HNMe2 adsorbed on TiN(111), with a full layer of O in the places of the next N, molecularly adsorbed at 1.08 per nm²
functional: r2SCAN+rVV10
remark: an idealized termination; a bond of the surface opens
adsorption-induced deformation energy of the surface: 1.02 eV
adsorbate preparation energy: 0.04 eV
adsorbate-slab interaction energy, excluding deformation energies: -2.14 eV
Ec^nl contribution to E_ads: -0.27 eV

gas-phase reaction CH3CCC(CH3)O → CH3CCCO + CH3
functional: RPBE//PBE0-D3(BJ)
enthalpy of reaction at 298 K: 291.0 kJ/mol

the reaction SiI3CH3* → CH3* + SiI3* on Si-terminated Mo3Si(110)
functional: rev-vdW-DF2
remark: this method missed its lab check
transition-state energy relative to the adsorbed reactant: 1.56 eV
transition-state energy referenced to the vapor-phase reactant: -0.60 eV

adsorbate-free Ir (111) facet, surface Ir atom (bonded to 9 Ir, and to In of the adsorbate; level with the adsorbate-free surface's top heavy atom; one of 3 alike) beside the adsorbed product of the step InMe3 → InMe2* + Me*, adsorbed at an areal density of 0.98/nm²
functional: PBEsol ΔSCF on r2SCAN+rVV10 geometries
remark: its lab check passed, but had no case like this; the product may have lower forms
Ir 4f7/2 core-level binding energy relative to EF (calibrated against one experimental peak): 60.35 eV
Ir 4f7/2 binding energy shift relative to the substrate peak: -0.46 eV

(110)-oriented SrTiO3/LaAlO3 perovskite superlattice, period of 3 + 1 cation planes, relaxed to zero stress
functional: r2SCAN+rVV10
remark: not checked against measurements
E − 0.75 E(perovskite SrTiO3) − 0.25 E(perovskite LaAlO3): 38.3 meV per formula unit

silicon, substitutional Pd, total magnetization (μB): 1 for q = +1, 0 for q = 0
functional: HISS
remark: the spin is unsure; a lower electronic state was found; such values missed their lab check
Franck–Condon relaxation energy in charge state +1 after a vertical transition from charge state 0: 0.20 eV
HR factor, q = +1, starting at the q = 0 geometry: 14
effective phonon energy ħΩ in charge state +1, along the +1/0 configuration coordinate: 15 meV
Franck–Condon relaxation energy in charge state 0 after a vertical transition from charge state +1: 0.21 eV
HR factor, q = 0, starting at the q = +1 geometry: 11
effective phonon energy ħΩ in charge state 0, along the +1/0 configuration coordinate: 19 meV

gas-phase reaction InMe2(OMe) → InMe2 + OMe
functional: a collision-limit estimate on PBE0-D3(BJ)
remark: not checked against measurements
upper-bound log10 k(p→∞) at 200 °C, with k in s⁻¹: -15.5
upper-bound log10 k(p→∞) at 300 °C, with k in s⁻¹: -9.5
upper-bound log10 k(p→∞) at 400 °C, with k in s⁻¹: -5.3

Au2Ni4Si7 (C2/m, #12), r²SCAN geometry, b < c < a setting
functional: PBEsol + Boltzmann transport with a constant relaxation time
remark: the same calculation in r2SCAN missed its lab check on Hall coefficients for a constant mean free path; so anisotropic that a polycrystal's value can lie far from the mean
direction-averaged initial slope dρ_H/dB of the ordinary Hall resistivity at 295 K (negative if electron-like): 7.17 ×10⁻¹⁰ m³/C

1T-HfSe2 (monolayer, free-standing), defect: Al adatom
functional: DFT-HSE06
remark: a charge is only barely stable; such values missed their lab check
(+2/+1) level relative to the valence band maximum: 0.08 eV
(+2/+1) level's depth below the conduction band minimum: 1.28 eV
vacuum-referenced (+2/+1) charge transition level: -6.06 eV

a-HfO2 with a surface OH coverage of 6.7 per nm², reaction [C5H7O2]* + Hf(NEtMe)4 → NEtMe* + [C5H7O2]Hf(NEtMe)3* (Hf(NEtMe)4 = tetrakis(ethylmethylamido)hafnium) at a full inhibitor layer of acetylacetone (enol) (bound by Hacac + OH* → C5H7O2* + H2O; 3.3 per nm²), less one molecule per cell,, 1.19 nm² surface unit cell, gas-phase pressure of 10 Pa
functional: transition-state theory on optB88-vdW//r2SCAN+rVV10
remark: not checked against measurements; crowded by its periodic images; from a constrained structure, not a true saddle; one patch of a glass that a learned potential made; other bonds change too; the product can fall back, so it assumes a further step that takes 1 s; with estimated vibrations
log10 of the site-normalized net reaction rate in s⁻¹ at 150 °C, with competing channels neglected: -22.5
log10 of the site-normalized net reaction rate in s⁻¹ at 250 °C, with competing channels neglected: -19.9
log10 of the site-normalized net reaction rate in s⁻¹ at 350 °C, with competing channels neglected: -18.3

P21/c monoclinic phase of ZrO2 with Pb dopants at 3.12% of cation sites and charge-neutralizing O vacancies at 1.56% of sites, zero pressure, one Zr31PbO63 SQS
functional: r2SCAN+rVV10
remark: not checked against measurements
minimum pseudocubic lattice parameter: 5.116 Å
bpc (apc ≤ bpc ≤ cpc): 5.255 Å
max(apc, bpc, cpc): 5.282 Å

gas-phase reaction Ru(hfac)2(CO)2 → Ru(hfac)2(CO) + CO, hfac: hexafluoroacetylacetonate
functional: PBE0-D3(BJ)
remark: the same calculation in ωB97M-V missed its lab check
enthalpy of reaction at 298 K: 178.7 kJ/mol
reaction entropy change, ΔSr, at 298 K and 1 bar: 154 J/(mol K)

gaseous MoO2Cl(NMe2), name: chloro(dimethylamido)dioxomolybdenum
functional: PBE0-D3(BJ)//ωB97X-D3(BJ)
remark: not checked against measurements
VIE: 9.49 eV
first adiabatic ionization energy: 8.98 eV
EA_vert: 0.65 eV
EA_ad: 1.62 eV
vertical detachment energy of the anion: 2.58 eV

gaseous WCl5(NCMe), name: (acetonitrile)pentachlorotungsten
functional: ωB97M-V//ωB97X-D3(BJ)
remark: not checked against measurements
EA_vert: 2.89 eV
EA_ad: 3.21 eV
vertical detachment energy of the anion: 3.45 eV

fourth transition state in the aqueous cleavage of the Si-O bond of SiF3-OAs(OH)2 (a cluster model of arsenic-doped oxide) by HF with H3O⁺, 3 further explicit waters, etchant at 1 mol/L, its parts already together, associative path; at this point: Si-O breaks
functional: B3LYP-D4/C-PCM
d(Si–O) for the bond to the leaving group: 3.006 Å
modulus of the imaginary frequency ωi: 41 cm⁻¹

gas-phase ion-pair formation e⁻ + Rh(acac)(chd) → Rh(acac)⁻ + chd⁺ + e⁻, acac: acetylacetonato, chd: 1,3-cyclohexadiene
functional: B2GP-PLYP-D3(BJ)//ωB97X-D3(BJ)
remark: not checked against measurements; the double hybrid and the other functionals disagree; a ground state's spin is unsure
0 K thermochemical limit for the reaction: 11.17 eV